CdSnCl6, nanosheet
functional: HSE06+D3(BJ)
calculated smallest direct gap: 4.335 eV